At the PBEsol level, Sc3FeN (Pm-3m) shows an energy of formation of -0.71 eV/atom.

At the SCAN+rVV10 level, CO2 (P4_2/mnm) (under 2 GPa pressure) shows a mean electron mass of 0.83 m_e.

At the PBEsol level, B1 CaO (+2.4% [110] uniaxial strain) shows a theoretical band gap of 3.48 eV. As measured, unstrained CaO (NaCl type, Fm-3m) has a band gap of 7.0 eV (approximate value).

According to r2SCAN, orthorhombic perovskite CaVO3 (under 2 GPa pressure) has a theoretical band gap of 0.00 eV.

According to r2SCAN, CsAs4N3O6 (P6/mmm) (under +5.4% shear between [1-100] and [11-20]) has an energy relative to the unstrained cell of 6.746 meV/atom and a shear stress of 2.267 GPa.

According to PBEsol, TaMnNi6 (P4/mmm) (remark: without LO-TO splitting) has a top optical phonon of 275 cm-1.

According to PBEsol, Ba2TiSnO6 (P4/mmm) (+0.75% uniaxial strain along [001]) has a theoretical band gap of 1.85 eV.

According to HSE06, Mg3Pd4Ga2 (P-3m1) (ε_biax = +1.2% in the (0001) plane) has a theoretical band gap of 0.00 eV.

At the PBEsol level, ScCu5Sb (P4/mmm) shows a volume of 15.4 Å³/atom.

According to HSE06, HfV6Mn2 (C2/m) has a density of states within about 0.2 eV of the Fermi level of 0.596 states/eV per atom.

According to HSEsol, B2 SnTe (under 2 GPa pressure) has a density of states within about 0.2 eV of the Fermi level of 0.580 states/eV per atom and a mean Fermi velocity of 9.573 10⁵ m/s.

According to PBEsol+SOC, RhBO3 (R-3c) has a theoretical band gap of 1.19 eV.

At the PET-MAD-S 1.6 (machine-learned potential) level, Sr2PtHg (R3m) shows an energy of formation of -0.60 eV/atom.

At the HSE06 level, CsNa2As (Fm-3m) shows a theoretical band gap of 1.19 eV.

According to r2SCAN+D3(BJ), AgCuAlInSe4 (I-4) (remark: doubtful: it includes the strain energy of another functional's geometry) has an energy of formation of -0.60 eV/atom.

At the vdW-DF-C09 level, SnSe (P2_1/m) (-3% [100] uniaxial strain) shows a hole mass (harmonic mean over directions) of 0.092 m_e. When unstrained SnSe (orthorhombic, distorted NaCl, Pnma) is measured, the hole mass is 0.15 m_e.